{"formula": "Sc3TiTa3N8", "sg": "R-3m", "xc": "r2SCAN meta-GGA", "C11 [GPa]": 517, "C12 [GPa]": 127, "C13 [GPa]": 138, "C33 [GPa]": 447, "C44 [GPa]": 181, "C14 [GPa]": -26.2}
{"formula": "BaCo4B4", "sg": "No. 86", "xc": "r2SCAN meta-GGA", "C11 [GPa]": 275, "C12 [GPa]": 116, "C13 [GPa]": 109, "C33 [GPa]": 427, "C44 [GPa]": 100, "C66 [GPa]": 78.6}